According to PBE+D4, the (111) surface of L12 AuAg3 [Pm-3m] (9.6 Å film) (remark: doubtful: it includes the strain energy of another functional's geometry) has a surface energy of 1.28 J/m².

At the RPBE level, NiCoGe2(010) [Pmn2_1] (5.3 Å slab) (remark: doubtful: it includes the strain energy of another functional's geometry) shows a surface energy of 1.75 J/m².